MnFe2CoNi2 in P4/mmm; MACE-MPA-0 (machine-learned potential); volume per atom: 11.6 A^3/atom
Cu$_{2}$SiSeTe$_{2}$ in #36; MACE-MPA-0 (machine-learned potential); volume per atom: 24.9 A^3/atom